Calculations on SiO2 [Immm] with GGA-PBE yield a theoretical density of 1.46 g/cc, an E_hull (compound itself excluded from the hull) of 100 meV per atom and a cohesive energy of the solid of 6.29 eV per atom. Measurements on SiO2 (amorphous, fused quartz fiber) find a density of 2.2 g/cm³. Measurements on SiO2 (phase not stated) find a cohesive energy of 6.43 eV per atom (heats of formation).
Calculations on La2AcAu3Sb4 [I-42d] with HSE yield a computed Eg (direct) of 0.94 eV.